DFT results

We ran PET-OMAD-S (machine-learned potential) on Hg3PbSTe3 (#25) and found that its lowest optical phonon at the zone centre (negative if imaginary) is 11.01 cm⁻¹. When Sc8Si (#139) is calculated with MACE-MPA-0 (machine-learned potential), the lowest optical phonon at the zone centre (negative if imaginary) is 88.88 cm⁻¹. We ran WC on marcasite-type FeSe2 and found that its lowest optical phonon at the zone centre (negative if imaginary) is 144.9 cm⁻¹. We ran MACE-MPA-0 (machine-learned potential) on Pb3BeSSe3 (Cm) and found that its lowest optical phonon at the zone centre (negative if imaginary) is 35.07 cm⁻¹. We ran vdW-DF2 on Pb3Pt2 (#164) and found that its lowest optical phonon at the zone centre (negative if imaginary) is 34.34 cm⁻¹. We ran SevenNet-l3i5 (machine-learned potential) on AgNi2Sn (#40) and found that its lowest optical phonon at the zone centre (negative if imaginary) is 44.46 cm⁻¹. We ran SevenNet-0+D3(BJ) (machine-learned potential) on C5H8N4O4 (#9) (at 6 GPa) (remark: doubtful: it relaxed to a cell whose proportions differ from the given one's by over 8%) and found that its lowest optical phonon at the zone centre (negative if imaginary) is 74.23 cm⁻¹. When Ga2Rh2Sn (#164) is calculated with PET-OMAD-S (machine-learned potential), the lowest optical phonon at the zone centre (negative if imaginary) is 99.48 cm⁻¹. When Al2C5Mo2Ru (#160) is calculated with SevenNet-0 (machine-learned potential), the lowest optical phonon at the zone centre (negative if imaginary) is -84.03 cm⁻¹. We ran r2SCAN+D3(BJ) on C18H10Cl2O2S2 (#2) (uniaxial [100] strain of -3.6%, laterally clamped) and found that its lowest optical phonon at the zone centre (negative if imaginary) is 62.01 cm⁻¹. We ran DFT-r2SCAN on Co2MnNi2Pt5 (#10) and found that its lowest optical phonon at the zone centre (negative if imaginary) is -93.32 cm⁻¹. When CaCoNi3O8 (#166) is calculated with DFT-r2SCAN, the lowest optical phonon at the zone centre (negative if imaginary) is -460.9 cm⁻¹. We ran PET-MAD-S 1.6 (machine-learned potential) on Pb2S4SnZn (#123) and found that its lowest optical phonon at the zone centre (negative if imaginary) is -156.6 cm⁻¹. When Hg8SeTe7 (Pmm2) is calculated with Stillinger-Weber (force field), the lowest optical phonon at the zone centre (negative if imaginary) is 35.91 cm⁻¹. We ran SevenNet-l3i5 (machine-learned potential) on CdPb4SeTe4 (#139) and found that its lowest optical phonon at the zone centre (negative if imaginary) is -77.40 cm⁻¹. We ran PET-OMat-S (machine-learned potential) on ordered FeSi0.5Ge0.5 (#4) and found that its lowest optical phonon at the zone centre (negative if imaginary) is 149.2 cm⁻¹.